Calculated properties

With rev-vdW-DF2, we obtain for an ordered monolayer of the thiol C6H6S (R-SH → RS* + H*, R = phenyl, H* on a surface anion) on adsorbate-free wurtzite-structure ZnO(10-10) (molecules packed at 3.98 per nm², 2 to a cell) (remark: this kind of calculation missed its lab check) a monolayer thickness (top atom of the uncoated surface to top atom of the molecules, excluding H) of 5.5 Å.
With RPBE//rev-vdW-DF2, we obtain for Zr(CH3)Cl3 adsorbed on Al-terminated D023-ZrAl3(110) (remark: the same calculation in rev-vdW-DF2 missed its lab check) an energy of formation from Zr(s), CH4(g), HCl(g) and H2(g) of -4.48 eV.
With DFT (PBEsol), we obtain for the band of the C-C stretch of CH bonded to two C and Hf (the higher in wavenumber of 2 such; 2 modes per cell) at the reacting site before the step O-Hf(C5H5)(NMe2)(OH)* + H2O → O-Hf(C5H5)(OH)2* + HNMe2 (earlier: HfCp(NMe2)3 binds at O-H and loses NMe2 as HNMe2, then H2O replaces the grafted group's NMe2 with OH, releasing HNMe2) on hydroxylated α-cristobalite SiO2(101) (single silanols, 4.9 OH/nm²) (1.6 nm² surface cell) an average length of the bonds undergoing the stretching vibration of 1.419 Å.
With r2SCAN + one-dimensional multiphonon theory with HSE06 coupling, we obtain for As on Ga's site next to a vacancy of Ga in zinc-blende GaAs (F-43m) (net spin 0 μB at charge -1 and 1 μB at charge -2) (remark: such values missed their lab check badly, and real capture can be far faster) a direct NMP electron capture cross section, 300 K, charge state -1 of 6.5e-16 cm².
Calculations on Na_In in bixbyite diindium trioxide (No. 206) (6-fold O-coordinated In site, mean distance 2.19 Å, total magnetic moment 1 μB for q = +1 and 0 μB for q = 0) with DFT (r2SCAN) (remark: the same atoms are lower as another defect) yield a generalized coordinate change ΔQ, charge states +1/0 of 3.06 amu^½ Å and a largest shift in atomic position between the relaxed +1 and 0 charge states of 0.12 Å.
With G0W0@ωB97X-D3(BJ)//ωB97X-D3(BJ), we obtain for gaseous Ni(OAc) (name: (acetato)nickel) (remark: not checked against measurements) an IE of occupied level 19, numbered from the top with degenerate levels merged of 29.6 eV and an IE of occupied level 20, numbered from the top with degenerate levels merged of 32.7 eV.
With transition-state theory on RPBE with PBEsol's prefactor, we obtain for a single Rh adatom on one layer of pseudomorphic Co on Rh(111) (remark: not checked against measurements; it's partly embedded in the top layer; the added element's arrangement is assumed; the prefactor is assumed, and may be tenfold off) an atomic exchange rate per path, adatom with surface atom, at 25 °C of 6.3 s⁻¹, an atomic exchange rate per path, adatom with surface atom, at 100 °C of 1500 s⁻¹, an atomic exchange rate per path, adatom with surface atom, at 250 °C of 730000 s⁻¹ and an atomic exchange rate per path, adatom with surface atom, at 400 °C of 2.3e+07 s⁻¹.
With DFT (r2SCAN), we obtain for an In atom (bonded to 4 O; 2.78 Å from the defect) at interstitial H (charge -1; as H on metal; nearest metals Zn at 1.6 Å, Ga at 1.8 Å, In at 2.8 Å, In at 3.1 Å and In at 3.3 Å) in amorphous In-Ga-Zn-O (In:Ga:Zn = 2:1:2) (remark: not checked against measurements; a learned potential made the glass; usually not the lowest form at this charge; without the cell's charged background, about 0.2 eV higher per unit of positive charge; with the core hole its sign may differ) a ΔE_B(In 1s, initial state) with respect to the pristine-film In average of 0.06 eV and a ΔE_B(In 1s, initial state) with respect to the same site in the defect-free cell of -0.08 eV.
Calculations on a C atom (in C4H10Al; bonded to 2 H, C and Al; one of 2 alike) of the adsorbed product of the step O-H* + AlEt3 → O-AlEt2* + C2H6 on amorphous Ta2O5 with 4.7 OH per nm² (coverage 0.79 per nm²) with r2SCAN ΔSCF on r2SCAN+rVV10 geometries (remark: its lab check passed, but had no case like this; one small patch, and a learned potential made the glass; the surface is metastable, as it has a lower form; the product may have lower forms) yield a C 1s BE (vs. E_vac of the adsorbate-free surface, one-point calibration to experiment) of 287.46 eV.
Calculations on an O vacancy with added H and OH near the interface of SiO2 on Si(001) (model 3) (0.4 Å into the amorphous SiO2 from interface 1) with HISS (remark: one site in one model; one charge is only metastable; a lower structure may be missing; its depth differs with its charge; the same calculation in HSE06 missed its lab check) yield a trap energy E_T − E_V for the +2/0 transition, referenced to the Si valence band of -0.44 eV.
Calculations on the (Sc_Si + Va_C) complex in 4H-carborundum (C_h–Si_k site pair, total magnetization 0 μ_B (q = +1) and 1 μ_B (q = 0)) with HISS (remark: such values missed their lab check) yield an emission FWHM at 0 K for electron capture in charge state +1 of 0.37 eV and a PL band width W(0 K) for hole capture by the 0 state of 0.42 eV.
With HSE06-D3(BJ) on r2SCAN+rVV10 geometries, we obtain for a bilayer of WSiGeN4 (N-Ge-N-W-N-Si-N from the bottom) on WSiGeN4 (N-Si-N-W-N-Ge-N from the bottom) in AbBcBbA AcCbCcA stacking (stacking notation starts at the bottom, capitals mark anions) (remark: not checked against measurements; sensitive to the layer spacing, which this method didn't relax) an energy of this stacking minus that of AbBcBbA BaAcAaB stacking of 120.64 meV per unit cell.
Calculations on a surface Ge atom (bonded to 3 Ge, and to Se of the adsorbate; 0.4 Å below the adsorbate-free surface's top heavy atom) beside reacted H2Se (split into HSe (on Ge) and H (on Ge)) on clean (100) surface of germanium with p(2×2) ordering of buckled dimers (areal coverage of 0.78 per square nanometer) with r2SCAN ΔSCF on r2SCAN+rVV10 geometries (remark: its lab check passed, but had no case like this; a 3p hole stands in for the 3d one; other products may be lower) yield a Ge 3d5/2 BE (vs. E_vac of the adsorbate-free surface, one-point calibration to experiment) of 33.76 eV, a Ge 3d5/2 relative binding energy (substrate line set to zero) of -0.03 eV, an initial-state contribution to the Ge 3d5/2 core-level shift relative to the substrate peak of -0.17 eV and a Ge 3d5/2 XPS shift due to final-state effects, measured from the substrate's own peak of 0.14 eV.
With DFT (r2SCAN), we obtain for an O atom (bonded to 3 In; 3.15 Å from the defect) at an O vacancy (charge +2; the missing O was bonded to 2 In, 1 Ga and 1 Zn; nearest metals In at 2.3 Å, In at 2.5 Å, Ga at 2.5 Å, Zn at 2.5 Å and In at 3.3 Å) in amorphous In-Ga-Zn-O (In:Ga:Zn = 1:2:1) (remark: such values missed their lab check; a learned potential made the glass) a ¹⁷O quadrupolar coupling constant C_Q of 5.07 MHz and an asymmetry η_Q of the quadrupole coupling tensor of 0.54.
With r2SCAN on HSE06 geometries, we obtain for C on O's site next to Ti on Zr's site in monoclinic ZrO2 (P21/c) (charge -1, spin 1/2, on the O site with 4 Zr at a mean 2.21 Å, about C1 symmetry, nucleus: C with 1 Ti at 1.99 Å and 3 Zr at 2.26 to 2.35 Å, part of the defect and with the most spin) (remark: this charge is never the stable one) a ∫(ρ↑ − ρ↓) dV over the atom's Voronoi cell of 0.692 electrons.
Calculations on an O atom (bonded to 1 H at 0.97 Å, 1 Al at 1.81 Å, 1 Ga at 2.13 Å and 1 Zn at 2.22 Å; bonded to the added H; 0.3 Å into the amorphous InGa3Zn2O8 from the interface) at interstitial H (charge +1; 0.9 Å into the amorphous InGa3Zn2O8 from the interface) in a stack of amorphous Al2O3/amorphous InGa3Zn2O8 heterostructure with hybrid DFT (HSE06) (remark: one small model of the interface) yield an oxygen partial atomic charge (IAO scheme, ground state) of -0.80 e.
With LAK on r2SCAN+rVV10 geometries, we obtain for 2H-phase MoTe2 (P63/mmc) with 6.25% substitution of F for Te (dopant density 1.6×10²¹ cm⁻³) (bulk layered, fixed cell of the undoped crystal (r2SCAN+rVV10), periodic neutral dopants, 3m site, SOC excluded) (remark: not checked against measurements; another form is close in energy, and other methods may prefer it) a VBM energy of the doped crystal relative to the pristine VBM, after alignment at the host cores of -0.104 eV, an unfolded weight at the valence band edge E_v of 83 %, a F-projected weight of the valence-band edge of 0.4 %, an E_v(minority spin) − E_v(majority spin) of 0.074 eV, a dopant-induced CB edge shift (host-core reference) of 0.213 eV and a spectral weight retained by the conduction band edge of 51 %.
With harmonic transition-state theory on optB88-vdW//rev-vdW-DF2, we obtain for the reaction Si3H8* → SiH3SiH2SiH2* + H* on Ni/Si-terminated NiSi(111) precovered with 8.6 CO per nm² (1.16 nm² cell) (remark: the same calculation in rev-vdW-DF2 missed its lab check on clean surfaces' barriers; the surface itself rearranges; the layer rearranges into a higher form than its reference, and a lower one may exist; the saddle is mainly another motion than the bond's breaking) a log₁₀ of the forward rate constant k_f (s⁻¹) at 200 °C of -0.2, a log₁₀ of the forward rate constant k_f (s⁻¹) at 300 °C of 2.0, a log₁₀ of the forward rate constant k_f (s⁻¹) at 400 °C of 3.5, a lg(k_rev/s⁻¹) at 300 °C, site-normalised, unit coverages of -0.3 and a log10 of the unblocked reaction probability per gas-surface encounter at 300 °C (no blocking by the layer) of -9.6.
With DFT (r2SCAN), we obtain for vacancy-assisted sodium migration in Ti2AlC (No. 194) (replacing aluminum, with an aluminum-site vacancy as its partner) (remark: this method missed its lab check; a structure wasn't relaxed in its final electronic state; diffusion in real samples may be far faster) a diffusion activation energy at the equilibrium vacancy concentration, bulk Al reference of 3.79 eV.
Calculations on the reaction Zr* + 4 F* + 2 Ga(NMe2)3(g) → Zr vacancy + ZrF2(NMe2)2(g) + 2 GaF(NMe2)2(g) at a top Zr atom (originally bonded to 6 F) on beta-ZrF4 (-111) (1.80 nm² supercell) with RPBE//r2SCAN+rVV10 (remark: r2SCAN+rVV10 missed its lab check on which materials etch) yield a net reaction energy per atom removed of 1.18 eV.
Calculations on the 180° domain wall on (010) in polar orthorhombic (Pca21) HfO2 (with the tetragonal pattern kept and the polar layers in register, strained across the polar axis by 0% along a and +3% along b) with r2SCAN+rVV10 (remark: not checked against measurements; the functionals may have ended in unlike forms of the wall) yield a DW energy of 344.2 mJ/m².
Calculations on a single Cu atom adsorbed on Al(111) with 1/4 of the top-layer Al atoms replaced by Cu with DFT (PBEsol) (remark: the same calculation in r2SCAN+rVV10 missed its lab check on metal adatoms; the adatom is partly embedded, or the surface buckles under it; the added element's arrangement is assumed) yield an adsorption energy relative to the free atom (negative = bound) of -3.886 eV.
With r2SCAN+rVV10, we obtain for Ru substitutional at the Se site of freestanding single-layer 2H-MoSe2 (remark: not checked against measurements) a neutral-state defect formation energy relative to hcp Ru and solid Se of 4.61 eV.
With r2SCAN on HSE06 geometries, we obtain for the (C_O + Li_Ga) complex in monoclinic gallium sesquioxide (spin-1/2 complex with net charge +1 and nearly Cs symmetry, on the gallium and oxygen sites with 6 O and 4 Ga neighbors at mean distances of 2.00 and 2.01 Å respectively) (remark: this charge is never the stable one) an integrated spin density summed over all C sites of 0.60 electrons, an integrated spin density summed over all Ga sites of 0.09 electrons, an integrated spin density summed over all Li sites of 0.05 electrons and an integrated spin density summed over all O sites of 0.26 electrons.
Calculations on Ag-for-Ir substitution at the Σ5 (310)[001] symmetric tilt grain boundary in IrAl of CsCl type (solute swapped for an Ir atom 1.3 Å from the plane of the boundary, one per 0.85 nm² of boundary area) with DFT (r2SCAN) (remark: not checked against measurements) yield an E_seg vs. substitutional solute in bulk IrAl (E_seg < 0: segregation favored) of -0.88 eV.
With DFT (r2SCAN), we obtain for Mn diffusion along the coincidence interface of Cu(111) with Al-terminated wurtzite AlN(0001) (surface cell ratio 13:9, misorientation 13.9°, ε1 = -2.2% and ε2 = -2.2% in AlN) (remark: this method missed its lab check; an idealized interface) a segregation energy relative to the most stable site in bulk Cu (negative = favourable) of -0.08 eV.
With LAK on r2SCAN geometries, we obtain for an O atom (bonded to 4 In; to 3 In without the defect; 3.80 Å from the defect) at interstitial H (charge +1; as a hydroxyl; nearest metals In at 2.6 Å, In at 2.7 Å, In at 2.7 Å, Ga at 2.8 Å and In at 3.0 Å) in amorphous In-Ga-Zn-O (In:Ga:Zn = 3:2:1) (remark: such values missed their lab check; a learned potential made the glass) a ¹⁷O quadrupolar coupling constant C_Q of 4.99 MHz.
With rev-vdW-DF2, we obtain for an adlayer of CH3CH(CH2)CH3 on the Al-terminated (10-11) surface of Ni2Al3 (supercell area of 1.21 nm²) (remark: not checked against measurements) an average formation energy per adsorbate at a coverage of 0.8 nm⁻², relative to gas-phase CH4 and H2 of 1.55 eV, an average formation energy per adsorbate at a coverage of 1.7 nm⁻², relative to gas-phase CH4 and H2 of 1.53 eV, an average formation energy per adsorbate at a coverage of 2.5 nm⁻², relative to gas-phase CH4 and H2 of 1.57 eV, an average formation energy per adsorbate at a coverage of 3.3 nm⁻², relative to gas-phase CH4 and H2 of 1.59 eV, an average formation energy per adsorbate at a coverage of 4.1 nm⁻², relative to gas-phase CH4 and H2 of 1.68 eV and an average formation energy per adsorbate at a coverage of 5.0 nm⁻², relative to gas-phase CH4 and H2 of 2.01 eV.
With RPBE//rev-vdW-DF2, we obtain for SiH3SiHSiH3* on CsCl-structured RuSi(110), Ru/Si-terminated, precovered with 12.3 O nm⁻² (supercell area of 0.97 nm²) (remark: the same calculation in rev-vdW-DF2 missed its lab check on clean surfaces; the surface itself rearranges; the layer rearranges into a lower form than its reference; a bond is so stretched that an adsorbate may be little more than its pieces; an adsorbed state may be short-lived; the search may have missed a lower arrangement of the layer; may include a further rebuilding of the surface; the clean surface was searched harder than the layer) a change in E_ads with respect to the pristine surface (positive = less strongly bound) of 2.38 eV.
With DFT (r2SCAN), we obtain for wurtzite GaN with Mg on 8.33% of the cation sites and Si on 8.33% of the cation sites ((0001) film at -2% biaxial strain, one quasi-random Ga40Mg4Si4N48 cell, uniform polarization reversal through the layered hexagonal structure) (remark: the same calculation in r2SCAN+rVV10 missed its lab check; real films switch at far lower fields) an intrinsic coercive field from the maximum slope of the switching path, forward of 49.8 MV/cm and a homogeneous-switching coercive field from the path's steepest slope, backward of 51.3 MV/cm.
With DD-PBE0 on HSE06 geometries, we obtain for Pt_C in diamond (carbon) (charge +1, spin 1/2, about C3v symmetry, nucleus: C with 4 C at 1.52 to 1.54 Å, 3.65 Å from the atom with the most spin, mean of 3 alike) a ¹³C isotropic hyperfine parameter a_iso of 7.03 MHz, a dipolar part of the ¹³C hyperfine interaction, (A∥ − A_iso)/2 of 1.20 MHz and a ∫(ρ↑ − ρ↓) dV over the atom's Voronoi cell of 0.008 electrons.
Calculations on Cl_O in ferroelectric lithium metatantalate with DD-RSH-CAM (remark: this method missed its lab check) yield an E_c − ε(+/0) of 0.67 eV.